In the lab, GaP (zincblende, F-43m) at ambient pressure shows a = 5.451 Å (298 K) and a density of 4138 kg/m³ (298 K).
Q: What does DFT-PBEsol give for GaP (gallium(III) phosphide) (at 0.5 GPa)?
A: The unit cell dimension a is 5.425 Å, the mass density is 4.189 g/cm^3, the nearest-neighbor distance averaged over all atoms is 2.349 Å, the shortest Ga–neighbor distance in the first coordination shell is 2.349 Å, the largest Ga–ligand distance in the first coordination shell is 2.349 Å and the change in cell volume is -0.568 %.

Q: What does PBEsol+D3(BJ) give for LiF (lithium fluoride) (+0.5% biaxial strain in the (111) plane) (remark: doubtful)?
A: The hole conductivity effective mass (directional harmonic mean) is 2.299 m₀.

Experiment gives TaB2 (P6/mmm) a resistivity of 14 μΩ cm and a resistivity of 37 μΩ cm (hexagonal).
Task: estimate the DFT-PBEsol result for AlB2-type tantalum diboride (P6/mmm, hexagonal).
Answer: min. optical phonon freq. at Γ (imag. as negative) 412.3 cm^-1, e-ph resistivity at room temperature (I ∥ ab) 9.556 micro-ohm cm, phonon-limited electrical resistivity ρc at room temperature 9.463 micro-ohm cm, dimensionless electron–phonon coupling λel-ph 0.865 and electron mean free path (EMFP) at room temperature 6.610 nm

Task: estimate the PBE+rVV10L result for Ti2AgAl (P3m1, trigonal).
Answer: volume per atom 17 Å³/atom